First-principles data

PW91 run on rocksalt ScP, neutral Scᵢ, 32-atom cell finished: DOS within ~0.4 eV of EF = 0.225 states/eV per atom